LC-ωPBE-D3(BJ)/SMD//B3LYP-D4 predicts that the H2O2-induced oxidation in water of the Ge–Si linkage in a GeH(SiH3)(OH)–SiH3 cluster representing SiGe (3 further explicit waters, etchant at 1 mol/L, multistep oxidation) (remark: this method missed its lab check; ωB97M-V's barriers for Ge and SiGe are far above those from measured etch rates) has a ΔG‡ at 25 °C (maximum rise in G from the reactants or any prior minimum) of 122.4 kJ mol⁻¹ and a log10 of the Eyring rate constant per bond (s⁻¹) at 25 °C and 1 M etchant of -8.6.

LAK on r2SCAN geometries gives an In atom (bonded to 6 O; 3.93 Å from the defect) at an O vacancy (charge 0; the missing O was bonded to 1 In and 2 Ga; nearest metals Ga at 1.6 Å, Ga at 1.7 Å, In at 2.2 Å, In at 3.3 Å and Ga at 3.5 Å) in indium gallium oxide (amorphous, 1 In per 2 Ga) (remark: such values missed their lab check, which had only other elements; a learned potential made the glass) a ¹¹⁵In NQCC (C_Q) of -180 MHz.

hybrid DFT (HSE06) predicts that Li in an interstitial position in CdI2-type HfS2 (with the pure elements as reservoirs) (remark: a lower state may be missing; not checked against measurements) has a formation energy with the Fermi level at midgap of -2.31 eV, a thermodynamically stable charge state at EF = E_VBM + Eg/2 of 1 e and a defect formation energy at the valence band maximum (q = +1) of -3.23 eV.

r2SCAN+rVV10//rev-vdW-DF2 predicts that MoO2Br2(ads) → MoOBr2(ads) + O(ads) on the Mo(321) surface (remark: the same calculation in rev-vdW-DF2 missed its lab check; it probably has a faster way to split; further bonds break past the saddle) has an activation energy from the adsorbed reactant of 0.19 eV and a transition-state energy relative to the gas-phase reactant of -6.97 eV.

HSE06-D3(BJ)//r2SCAN+rVV10 predicts that the reaction SiH3CH3(g) → SiH2CH3* + H* (dissociative adsorption) at the two atoms of one dimer (bare Ge and bare Ge) on 2×1-reconstructed clean Ge(001) surface at +1.5% biaxial in-plane strain (2.64 nm² cell) (remark: not checked against measurements) has an energy of adsorption before reaction, with negative values for bound states of -0.64 eV and a product energy referenced to the separated reactants of -1.68 eV.

r2SCAN + T-matrix and Boltzmann transport predicts that Zn at the In position in c-In2O3 (C2-symmetric In site, charge -1, no free-carrier scattering, 1e20 defects/cm³) (remark: this method missed its lab check on dopants that give free carriers; the defect's scattering is probably a little low) has a lattice thermal conductivity at 300 K with defect scattering from force-constant changes only of 12.3 W m-1 K-1.

binary-encounter-Bethe (BEB) theory on Hartree-Fock orbitals with an ωB97M-V threshold gives gaseous NbMe3 (name: trimethylniobium) (remark: not checked against measurements; Hartree-Fock's electronic state may differ from DFT's) a Maxwellian-averaged ionization rate coefficient at an electron temperature of 2 eV of 8.1e-16 m³/s, a Maxwellian-averaged ionization rate coefficient at an electron temperature of 3 eV of 4.8e-15 m³/s, a Maxwellian-averaged ionization rate coefficient at an electron temperature of 5 eV of 2.5e-14 m³/s and a Maxwellian-averaged ionization rate coefficient at an electron temperature of 10 eV of 1.2e-13 m³/s.

RPBE//r2SCAN+rVV10 gives the etch step (*O)(*Si)(*SiF)SiF + HF(g) → (*O)(*Si)SiF2 + *SiHF (HF breaking the Si-Si dimer bond; O inserted in one of its back bonds) on (2×1)-reconstructed Si(100) surface with each dimer atom capped by a single F (1.18 nm² cell) (remark: r2SCAN+rVV10 missed its lab check on barriers) an Ea (from the adsorbed state) of 1.44 eV, a ΔETS vs. isolated reactants of 1.46 eV and an Ea,rev of 2.74 eV.